Ga3P2Sb in P3m1, #156, cadmium replacing gallium (Cd_Ga) (site 3 of 6), with 16.7% cadmium
functional: DFT-LDA
theoretical ε(lowest unoccupied) − ε(highest occupied): 0.000 eV

TaP4 in P4/mmm, (101) surface, 8.1 Å film
functional: DFT (PBE)
electron work function: 4.61 eV